Simulation summary

a regular C-C bond near the interface of SiO2 on the polar faces of 4H-SiC (model 4), 1.1 Å into the 4H-SiC from interface 1, the Si face, (0001), of 4H-SiC against SiO2, total charge 0, reaction: C-C + H2 → C-H + H-C by r2SCAN+rVV10 (remark: one path at one site in one model; not checked against measurements) => IS energy referenced to the separated reactants, neutral site and gas-phase H₂ 0.03 eV, transition-state energy relative to the isolated neutral site and gas-phase H₂ 3.34 eV, EFS relative to neutral site + H₂(g) -0.15 eV